Q: What does RPBE give for Ga diffusion in bulk fcc Al (remark: the same calculation in r2SCAN missed its lab check)?
A: The migration barrier of the pair of substitutional Ga and a vacancy on Al sites is 0.61 eV.